Computed values

Formula	Space group	Method	Result
Ca7Pt4Sn13	P4/m	DFT (r2SCAN)	mean Bader atomic volume of calcium 15.2 Å^3; mean Bader atomic volume of platinum 27.9 Å^3; mean Bader atomic volume of tin 30.2 Å^3
tetragonal PaCuP₂ (protactinium copper phosphide)	I4/mmm	DFT (r2SCAN)	Pa 6d PDOS at E_F (states/eV/Pa atom) 0.37; Pa 5f PDOS at E_F (states/eV/Pa atom) 1.90; Cu 3d PDOS at E_F (states/eV/Cu atom) 0.058; P 3p PDOS at E_F (states/eV/P atom) 0.10
rhombohedral intermetallic Ca₂Y₂Pt₃	R3̄m	DFT (r2SCAN)	wavelength of the reflectance dip 660 nm; R at the reflectance dip 47 %
tetragonal La₂AcO₄Br	P4/mmm	r2SCAN shifted to the HSE06 gap	n(E ⊥ c) at 589 nm 2.06; refractive index n_c at 589 nm 1.96
ThHfN2Te	P21/m	DFT (r2SCAN)	ΔH_f -1.85 eV atom⁻¹
Mg8NiIn5	I-4	DFT (r2SCAN)	plasma frequency ω_p 3.97 eV; root mean square (RMS) electron velocity on the Fermi surface 6.61 ×10⁵ m/s; figure of merit ρ_0λ 22.3 ×10⁻¹⁶ Ω m²; ω_p,min 3.62 eV; highest plasma frequency ω_p in any direction 4.14 eV; resistivity scaling figure of merit ρλ for the best axis 21.6 ×10⁻¹⁶ Ω m²
tetragonal intermetallic Y₂Ni₂Pt₅Zn	P4/mbm	DFT (r2SCAN)	Y 4d PDOS at E_F (states/eV/Y atom) 0.29; Ni 3d PDOS at E_F (states/eV/Ni atom) 0.89; Pt 5d PDOS at E_F (states/eV/Pt atom) 0.40; Zn 3d PDOS at E_F (states/eV/Zn atom) 0.010
monoclinic Na₃Y₂CrO₆ (sodium yttrium chromium oxide)	C2/m	r2SCAN+U	distance between the nearest chromium and oxygen atoms 2.07 Å; distance between the nearest yttrium and oxygen atoms 2.26 Å; distance between the nearest sodium and oxygen atoms 2.36 Å
tetragonal intermetallic Hf₂Pd₂AlBi	I4̄2d	DFT (r2SCAN)	effective mass of conduction electrons within the a–b plane 0.42 m_0; effective electron mass in the c direction 1.2 m_0
Ta2WMn	Fm-3m	DFT (r2SCAN)	unscreened plasma energy of the conduction electrons 5.49 eV; lowest plasmon energy 15.56 eV; fraction of incident sunlight absorbed by an opaque specimen 40 %; T_vis of a 10 nm film 16 %; absorptive part ε_2 of the interband dielectric function averaged from 800 to 2500 nm 34
Na4Sn3S8	C2/c	r2SCAN shifted to the HSE06 gap	lowest photon energy with direct absorption coefficient α_dir ≥ 1 μm⁻¹ 2.92 eV; calculated energy difference ΔE (absorption onset minus band gap) 0.23 eV; lowest photon energy with direct absorption coefficient α_dir ≥ 10 μm⁻¹ 3.33 eV; α_dir(589 nm) 0.00 per μm; ideal solar cell efficiency for a 0.5 μm thick absorber with direct absorption only 5.3 %
monoclinic Ba₂(ClO₂)₄·7H₂O	C2/c	r2SCAN+rVV10	5p-projected electron count per Ba site in the occupied bands 6.0; DOS-weighted average of E − E_VBM over occupied Ba 5p states -11.30 eV; 1s-projected electron count per H site in the occupied bands 0.4; DOS-weighted average of E − E_VBM over occupied H 1s states -8.26 eV; 3p-projected electron count per Cl site in the occupied bands 3.6; DOS-weighted average of E − E_VBM over occupied Cl 3p states -6.00 eV
triclinic Sr₃Ga₄O₉ (strontium gallium oxide)	P1̄	DFT (r2SCAN)	distance between the nearest gallium and oxygen atoms 1.81 Å; distance between the nearest strontium and oxygen atoms 2.39 Å
ScHfMn4	F-43m	DFT (r2SCAN)	shear modulus μ 82.8 GPa; E 186 GPa; Poisson's ratio σ 0.12; ρ 7.66 g cm⁻³; inverse volume compressibility 82.6 GPa; universal anisotropy index (5G_V/G_R + K_V/K_R − 6) 0.08
La2MgTiO6	P21/c	r2SCAN shifted to the HSE06 gap	zero-frequency electronic refractive index 2.11; electronic contribution to the dielectric constant 4.45; 589 nm refractive index 2.16; static electronic birefringence 0.026; birefringence at a wavelength of 589 nm 0.028; Abbe number 33
rhombohedral intermetallic CaLa₂Ir	R3̄m	DFT (r2SCAN)	imaginary part of the dielectric constant due to interband transitions at 3 eV 7.1; imaginary part of the dielectric constant due to interband transitions at 5 eV 5.7